DFT results

When orthorhombic Ni3Fe in #59 (biaxially strained by -1% in the (001) plane) is calculated with EAM (force field), the energy relative to the unstrained cell is 1.689 meV/atom and the mean in-plane stress, positive in tension is -2.463 GPa.
When tetragonal Ir3Si in #140 (biaxially strained by +3% in the (001) plane) is calculated with PET-OMAD-S (machine-learned potential), the energy relative to the unstrained cell is 33.53 meV/atom and the mean in-plane stress, positive in tension is 11.97 GPa.
When zinc-blende ZnO ([110]–[001] shear strain: +1.12%) is calculated with PBEsol+U, the energy relative to the unstrained cell is 0.269 meV/atom and the shear stress is 0.724 GPa.
When monoclinic Cs2Cu2Cd2Se3S in #8 (+0.75% uniaxial strain parallel to [100]) is calculated with PBEsol, the energy relative to the unstrained cell is 0.108 meV/atom and the uniaxial stress, positive in tension is 0.166 GPa.
We ran PET-OMat-S (machine-learned potential) on rhombohedral GdYP2 in #166 (biaxially strained by -1.2% in the (0001) plane) and found that its energy relative to the unstrained cell is 2.957 meV/atom and its mean in-plane stress, positive in tension is -1.712 GPa.
When Fe3PtNi4 in Pmmm (+1% uniaxial strain along [100]) is calculated with PET-OMat-S (machine-learned potential), the energy relative to the unstrained cell is 0.810 meV/atom and the uniaxial stress, positive in tension is 2.174 GPa.
When cubic VNi7 in #225 (biaxially strained by +2% in the (001) plane) is calculated with LDA (remark: doubtful), the energy relative to the unstrained cell is 6.653 meV/atom and the mean in-plane stress, positive in tension is 4.961 GPa.
We ran WC on rhombohedral NaBrF2 in #166 (biaxially strained by -3.6% in the (0001) plane, cell otherwise fixed) and found that its energy relative to the unstrained cell is 8.152 meV/atom and its mean in-plane stress, positive in tension is -2.116 GPa.
We ran PET-OMat-S (machine-learned potential) on trigonal ordered In0.5Ga0.5P in #156 (biaxially strained by +1.5% in the (0001) plane, cell otherwise fixed) and found that its energy relative to the unstrained cell is 5.071 meV/atom and its mean in-plane stress, positive in tension is 2.221 GPa.
When tetragonal ordered Mo0.5W0.5O3 in #99 (biaxially strained by -3% in the (001) plane, cell otherwise fixed) is calculated with r2SCAN, the energy relative to the unstrained cell is 41.50 meV/atom and the mean in-plane stress, positive in tension is -16.02 GPa.
We ran PET-MAD-S 1.6 (machine-learned potential) on RuIr3O8 in Immm (-3% biaxial strain in the (100) plane, other dimensions held) and found that its energy relative to the unstrained cell is 35.26 meV/atom and its mean in-plane stress, positive in tension is -19.48 GPa.
When cubic BaTiO3 ([001]–[110] shear strain: +1.5%) is calculated with PET-MAD-S 1.6 (machine-learned potential), the energy relative to the unstrained cell is 1.159 meV/atom and the shear stress is 1.914 GPa.
We ran LDA on orthorhombic HfSnO4 in #31 (+3% uniaxial strain parallel to [001]) and found that its energy relative to the unstrained cell is 3.698 meV/atom and its uniaxial stress, positive in tension is 3.457 GPa.
When L12 NbCo3 in #221 (+0.8% uniaxial strain parallel to [001]) is calculated with PET-MAD-S 1.6 (machine-learned potential), the energy relative to the unstrained cell is 0.631 meV/atom and the uniaxial stress, positive in tension is 2.202 GPa.
When Sc4AuAg2Cd in R-3m (+3% uniaxial strain along [0001], other dimensions held) is calculated with PET-OMat-S (machine-learned potential), the energy relative to the unstrained cell is 7.565 meV/atom and the uniaxial stress, positive in tension is 3.748 GPa.
We ran PET-OMat-S (machine-learned potential) on monoclinic ordered Hf0.5Ti0.5Au in #12 (+3.6% uniaxial deformation along [100], cell otherwise fixed) and found that its energy relative to the unstrained cell is 14.49 meV/atom and its uniaxial stress, positive in tension is 6.679 GPa.
When tetragonal Fe7Co3PdNi3 in #99 ([001]–[100] shear strain: +5.4%) is calculated with SevenNet-0 (machine-learned potential), the energy relative to the unstrained cell is 7.191 meV/atom and the shear stress is 3.730 GPa.
When orthorhombic GaIn5As3Sb3 in #25 (+2.4% uniaxial strain parallel to [100]) is calculated with PET-OMat-S (machine-learned potential), the energy relative to the unstrained cell is 3.274 meV/atom and the uniaxial stress, positive in tension is 1.369 GPa.
We ran PET-OMat-S (machine-learned potential) on MnPt7Si2 in I4/mmm (-3% uniaxial strain along [001], other dimensions held) and found that its energy relative to the unstrained cell is 13.45 meV/atom and its uniaxial stress, positive in tension is -9.662 GPa.
We ran SevenNet-l3i5 (machine-learned potential) on tetragonal UCo2Ge2 in #139 (biaxially strained by +2.4% in the (001) plane, cell otherwise fixed) and found that its energy relative to the unstrained cell is 17.22 meV/atom and its mean in-plane stress, positive in tension is 6.991 GPa.
We ran r2SCAN on Cd3Hg2ZnTe6 in P3m1 (+1.6% biaxial strain in the (0001) plane) and found that its energy relative to the unstrained cell is 3.767 meV/atom and its mean in-plane stress, positive in tension is 1.159 GPa.
We ran PET-MAD-S 1.6 (machine-learned potential) on monoclinic Cd3Zn3S2Se4 in #6 (biaxially strained by +1.6% in the (001) plane, cell otherwise fixed) and found that its energy relative to the unstrained cell is 4.856 meV/atom and its mean in-plane stress, positive in tension is 1.921 GPa.
When tetragonal Co2WSi3 in #115 (biaxially strained by -0.8% in the (001) plane) is calculated with SOGGA, the energy relative to the unstrained cell is 2.143 meV/atom and the mean in-plane stress, positive in tension is -3.208 GPa.
We ran PBEsol on Pt3AuPd2Cu6 in I4mm (-1.5% biaxial strain in the (100) plane) and found that its energy relative to the unstrained cell is 4.783 meV/atom and its mean in-plane stress, positive in tension is -3.803 GPa.
When Ba2La2Cu2Se3S3 in Pm (+3% biaxial strain in the (001) plane) is calculated with r2SCAN, the energy relative to the unstrained cell is 14.13 meV/atom and the mean in-plane stress, positive in tension is 2.602 GPa.
When orthorhombic SiSe2 in Ibam (+1.5% biaxial strain in the (001) plane) is calculated with LDA (remark: doubtful: it relaxed to a cell whose proportions differ from the given one's by over 8%), the energy relative to the unstrained cell is 0.408 meV/atom and the mean in-plane stress, positive in tension is 0.398 GPa.
We ran PET-OMat-S (machine-learned potential) on half-Heusler MgCuSb (biaxially strained by +3% in the (001) plane) and found that its energy relative to the unstrained cell is 11.10 meV/atom and its mean in-plane stress, positive in tension is 2.704 GPa.
We ran EAM (force field) on monoclinic Au3Cu7 in #12 (+2.4% uniaxial strain parallel to [100]) and found that its energy relative to the unstrained cell is 2.865 meV/atom and its uniaxial stress, positive in tension is 2.811 GPa.
We ran MACE-MPA-0 (machine-learned potential) on monoclinic Cu4SiGeTe6 in #8 (biaxially strained by -0.8% in the (100) plane) and found that its energy relative to the unstrained cell is 0.918 meV/atom and its mean in-plane stress, positive in tension is -0.682 GPa.
We ran rev-vdW-DF2 on monoclinic ordered WSe0.25Te1.75 in #6 (+2.4% uniaxial deformation along [100], cell otherwise fixed) (remark: doubtful: two programs disagree under rev-vdW-DF2) and found that its energy relative to the unstrained cell is 5.785 meV/atom.
We ran GFN1-xTB (tight binding) on Pt7Ge in Fm-3m (+2% uniaxial strain along [110], other dimensions held) and found that its energy relative to the unstrained cell is 3.343 meV/atom and its uniaxial stress, positive in tension is 2.749 GPa.
We ran rev-vdW-DF2 on BaZnSb2 in P4/nmm (+2.4% biaxial strain in the (001) plane) and found that its energy relative to the unstrained cell is 8.501 meV/atom and its mean in-plane stress, positive in tension is 1.704 GPa.